First-principles data

## monoclinic HfO2 (space group P21/c), La on Hf's site next to interstitial Li, charge +1, spin 1/2, about C1 symmetry, nucleus: Hf with 7 O at 2.03 to 2.73 Å and 1 Li at 2.58 Å, 2.73 Å from the atom with the most spin
r2SCAN on HSE06 geometries results
remark: the isotropic part lacks core polarization
isotropic component of the ¹⁷⁷Hf hyperfine tensor: -11.8 MHz
¹⁷⁷Hf anisotropic hyperfine parameter b (A∥ = a + 2b): -0.31 MHz